Simulation summary

Task: estimate the LAK on r2SCAN geometries result for a Zn atom (bonded to 5 O; 3.64 Å from the defect) at an O vacancy holding one H (charge +1; as H on metal; the missing O was bonded to 2 In and 1 Zn; nearest metals In at 2.1 Å, In at 2.1 Å, Zn at 2.7 Å, Zn at 3.6 Å and Zn at 3.6 Å) in low-density amorphous InGaZnO4 (5.53 g/cm³) (remark: such values missed their lab check; a learned potential made the glass).
Answer: C_Q(⁶⁷Zn) -14.5 MHz